DFT results

AgAlSSe [R3m], As substituting for Se, under +3% of biaxial strain in the (0001) plane (on the ordered crystal's own axes), 1 in 7 by DFT-LDA → ΔE_sub 0.85 eV
B2 nickel monoaluminide, substitutional Sn on the Al site (Sn_{Al}), 1/16 substitution by GGA-PBEsol → ΔE_sub 1.41 eV
B2 ruthenium aluminide, substitutional Si on the Al site (Si_{Al}), 1/16 substitution by rev-vdW-DF2 (remark: doubtful: it includes the strain energy of another functional's geometry) → ΔE_sub -0.36 eV
KRbAs2F12 [P-1, triclinic], substitutional Ge on the As site (Ge_{As}), 1/4 substitution by GGA-PBE (remark: doubtful: it includes the strain energy of another functional's geometry) → ΔE_sub 1.02 eV
Pt3S2Se4 [P3m1, trigonal], substitutional Sb on the S site (Sb_{S}) (site 1 of 2), 1/8 substitution by rev-vdW-DF2 → ΔE_sub 0.23 eV
Rh3ScB [R-3m, rhombohedral], substitutional Al on the B site (Al_{B}), 1/7 substitution by optB88-vdW (remark: doubtful: it includes the strain energy of another functional's geometry) → ΔE_sub 2.68 eV
Si2CGe [P3m1, trigonal], substitutional P on the Si site (P_{Si}) (3-fold site), 1/18 substitution by r2SCAN meta-GGA → ΔE_sub 0.94 eV
HgCdTe2 [R3m, rhombohedral], substitutional Sb on the Hg site (Sb_{Hg}), 1/7 substitution by GGA-PBE (remark: doubtful) → ΔE_sub 1.26 eV
Ge3Si3N8 [R3, rhombohedral], substitutional O on the N site (O_{N}) (next to 3 Si), 1/16 substitution by SevenNet-l3i5+D3(BJ) (machine-learned potential) → ΔE_sub -0.48 eV
Mg4AsCl5 [P31m, trigonal], substitutional S on the Cl site (S_{Cl}) (site 2 of 2), 1/15 substitution by PET-OMat-S (machine-learned potential) → ΔE_sub 1.44 eV
GaAlSb2 [Pm], In substituting for Ga (site 2 of 3), 1 in 6 by DFT-LDA (remark: doubtful: it includes the strain energy of another functional's geometry) → ΔE_sub 0.14 eV
2H-tungsten diselenide, substitutional P on the Se site (P_{Se}), 1/16 substitution by DFT-LDA (remark: doubtful: it includes the strain energy of another functional's geometry) → ΔE_sub 1.16 eV
CuCoSi4 [R-3m, rhombohedral], substitutional As on the Si site (As_{Si}) (10-fold site), +4.5% biaxial strain in the (0001) plane (cubic {111}), 1 in 16 substituted by PET-OMat-S (machine-learned potential) → ΔE_sub 0.45 eV
Sn2Na [C2/m, monoclinic], substitutional Pb on the Sn site (Pb_{Sn}) (site 2 of 5), 1/16 substitution by MACE-MPA-0 (machine-learned potential) → ΔE_sub 0.29 eV
TlSr [P4/mmm, tetragonal], substitutional K on the Sr site (K_{Sr}), 1-in-16 doping, with +2.4% equibiaxial strain parallel to (001) by MACE-MPA-0 (machine-learned potential) → ΔE_sub 0.93 eV
Zr2Ir [I4/mcm], Ag substituting for Ir, 1 in 8 by GGA-PBEsol → ΔE_sub 2.06 eV
BiSb3Te6 [P1, triclinic], substitutional I on the Te site (I_{Te}) (site 3 of 6), 1/18 substitution by r2SCAN+rVV10 (remark: doubtful: it includes the strain energy of another functional's geometry) → ΔE_sub 0.04 eV
Ge3Si5 [Pmm2, orthorhombic], substitutional Sb on the Ge site (Sb_{Ge}) (site 1 of 3), 1/12 substitution by DFT-LDA (remark: doubtful: it includes the strain energy of another functional's geometry) → ΔE_sub 0.91 eV
InGaAl2P4 [R3m], Cd substituting for Al (site 1 of 2), 1 in 8 by PET-OMat-S (machine-learned potential) → ΔE_sub 1.61 eV
Fe2BaPAs [I4mm, tetragonal], substitutional Sr on the Ba site (Sr_{Ba}), 1/5 substitution by PET-OMAD-S (machine-learned potential) → ΔE_sub 0.10 eV
W2NbHfC3 [R3m, rhombohedral], substitutional Zr on the Nb site (Zr_{Nb}), 1/4 substitution by GGA-PBE → ΔE_sub -0.12 eV
2H-molybdenum disulfide [P6_3/mmc, hexagonal], substitutional Fe on the Mo site (Fe_{Mo}), 1/8 substitution by PET-OMat-S (machine-learned potential) (remark: doubtful: it includes the strain energy of another functional's geometry) → ΔE_sub 2.41 eV
VGaC2 [P1, triclinic], substitutional Ge on the Ga site (Ge_{Ga}) (site 5 of 5), 1/10 substitution by PET-OMat-S (machine-learned potential) → ΔE_sub -0.53 eV
HZO [P-4m2, tetragonal], substitutional Sc on the Hf site (Sc_{Hf}), 1/4 substitution by MACE-MPA-0 (machine-learned potential) → ΔE_sub 2.31 eV